Cl occupying the oxygen site in amorphous 5:1:6 In-Ga-Zn oxide, O site originally coordinated by three In atoms at 2.14, 2.20 and 2.21 Å | HISS (remark: a learned potential made the glass; not checked against measurements; one site in one model; includes a lasting rearrangement of the glass) | Fermi level, counted upwards from the conduction band minimum, at which the ion takes two electrons and parts into a neutral O vacancy and a distant ion (charge +1) 0.10 eV